First-principles data

[r2SCAN] PuPd2Si2 (I4/mmm, no. 139): magnitude of the Pu spin magnetic moment with spin-orbit coupling = 4.64 Bohr magnetons